When Co2Ni3Al3 (Amm2) is calculated with r²SCAN (remark: doubtful: it includes the strain energy of another functional's geometry), the ΔH_mix relative to Co5Al3 (Cmmm) and Ni5Al3 (Cmmm) is 46.49 meV per atom.